With DFT (r2SCAN), we obtain for AlCoV₂ in Immm a density of states within about 0.2 eV of the Fermi level of 0.576 states/eV per atom and a mean Fermi velocity of 3.001 10⁵ m/s.

Calculations on Cu₅Cr in C2/m with SevenNet-0 (machine-learned potential) yield a bulk modulus of 132 GPa.

Calculations on MnPd11 in Immm (-1.6% biaxial strain in the (001) plane) with DFT-PBEsol (remark: not the ground state) yield a longest distance from Pd to its first shell of neighbours of 2.774 Å and a strain normal to the (001) plane of 2.314 %.

With PET-OMAD-S (machine-learned potential), we obtain for Ga₄CuPd₃La₂ in P-4m2 (uniaxial strain ε = -1.6% along [100]) an energy relative to the unstrained cell of 0.483 meV/atom and a uniaxial stress, positive in tension of -0.526 GPa.

With hybrid DFT (HSE06), we obtain for ZnPb₃Se₄ in R-3m a volume of 26.5 Å³ per atom.

Calculations on SnRhZrLi in F-43m with DFT (LDA) yield a lowest optical phonon at the zone centre (negative if imaginary) of 174.9 cm⁻¹.

Calculations on Al₃CoHf₂ in Cmmm with DFT (r2SCAN) yield a volume of 16.3 Å³ per atom.

Calculations on Co₄Nb₃Ge₂Si₂ in Immm with DFT-PBEsol yield a calculated band gap of 0.00 eV.